[hybrid DFT (HSE06)] baddeleyite-type HfO2, scandium-scandium pair (Sc_Hf–Sc_Hf) (remark: the host may rearrange around Sc_Hf–Sc_Hf(+2); the host may rearrange around Sc_Hf–Sc_Hf(+1)): (2+/+) defect level above the top of the valence band = 0.22 eV, (2+/+) defect level below the bottom of the conduction band = 5.47 eV
[r2SCAN with HSE06 band edges] monoclinic Al4O7Sr in C2/c, substitutional chlorine on the oxygen site (Cl_O), 4e site (0, 0.47, 0.25) (remark: further charges may be stable): (+/−) defect level above the top of the valence band = 5.40 eV, (+/−) defect level below the bottom of the conduction band = 0.15 eV
[hybrid DFT (HSE06)] monoclinic Ba2LaNbO6 in C2/m, interstitial hydrogen (H_i): (+/−) defect level above the top of the valence band = 3.89 eV, (+/−) defect level below the bottom of the conduction band = 0.69 eV
[DD-RSH-CAM] rhombohedral Li7O6Ta in R3, lithium self-interstitial (Li_i) (remark: further charges may be stable): (+/0) defect level above the top of the valence band = 6.51 eV, (+/0) defect level below the bottom of the conduction band = 1.67 eV
[hybrid DFT (HSE06)] 2H-S2W in P6_3/mmc, substitutional nickel on the tungsten site (Ni_W): (0/−) defect level above the top of the valence band = 0.66 eV, (0/−) defect level below the bottom of the conduction band = 0.92 eV, (−/2−) defect level above the top of the valence band = 1.35 eV, (−/2−) defect level below the bottom of the conduction band = 0.23 eV
[r2SCAN with HSE06 band edges] monoclinic AsMgPSi in Cc, silicon antisite on the magnesium site (Si_Mg): (2+/+) defect level above the top of the valence band = 1.22 eV, (2+/+) defect level below the bottom of the conduction band = 0.64 eV, (+/0) defect level above the top of the valence band = 1.53 eV, (+/0) defect level below the bottom of the conduction band = 0.33 eV
[hybrid DFT (HSE06)] InGa2As3 in Cc, C on As's site, site 4a at 0.36 0.41 0.11: (0/−) defect level above the top of the valence band = 0.02 eV, (0/−) defect level below the bottom of the conduction band = 0.99 eV
[r2SCAN with HSE06 band edges] triclinic CaMgO7P2 in P-1, calcium vacancy (V_Ca): (−/2−) defect level above the top of the valence band = 2.38 eV, (−/2−) defect level below the bottom of the conduction band = 4.83 eV
[hybrid DFT (HSE06)] monoclinic NOS2Y3 in C2/m, yttrium vacancy (V_Y), Wyckoff position 4i (0.2, 0, 0.67): (2−/3−) defect level above the top of the valence band = 1.86 eV, (2−/3−) defect level below the bottom of the conduction band = 1.37 eV
[hybrid DFT (HSE06)] orthorhombic BH7LiN in Pnma, substitutional sulfur on the nitrogen site (S_N): (+/−) defect level above the top of the valence band = 3.91 eV, (+/−) defect level below the bottom of the conduction band = 3.47 eV
[r2SCAN with HSE06 band edges] orthorhombic O5TiY2, titanium antisite on the yttrium site (Ti_Y), multiplicity 4, Wyckoff letter c, fractional position 0.14, 0.25, 0.56: (2+/+) defect level above the top of the valence band = 0.59 eV, (2+/+) defect level below the bottom of the conduction band = 4.60 eV, (+/0) defect level above the top of the valence band = 3.75 eV, (+/0) defect level below the bottom of the conduction band = 1.43 eV, (0/−) defect level above the top of the valence band = 5.12 eV, (0/−) defect level below the bottom of the conduction band = 0.07 eV
[hybrid DFT (HSE06)] cubic O8Sr6Ti in Fm-3m, substitutional nitrogen on the oxygen site (N_O), 24e site (0.2, 0, 0) (remark: further charges may be stable): (3+/0) defect level above the top of the valence band = 1.78 eV, (3+/0) defect level below the bottom of the conduction band = 2.97 eV, (0/−) defect level above the top of the valence band = 1.79 eV, (0/−) defect level below the bottom of the conduction band = 2.96 eV